Computed values

compound	case	method	remark	reaction energy (each species adsorbed separately) [eV]
reaction Ru(dmbd)* → Ru(CH3C(CH)C(CH2)CH3)* + H* on Ru(0001)	dmbd: 2,3-dimethylbutadiene	r2SCAN+rVV10//rev-vdW-DF2	this method puts whole depositions too far uphill	-0.32
Mo(CH2CHCH2)2* → Mo(CH2CHCH2)(CH2CHCH)* + H* on Mo(110)	-	RPBE//rev-vdW-DF2	this method puts whole depositions too far uphill	-0.26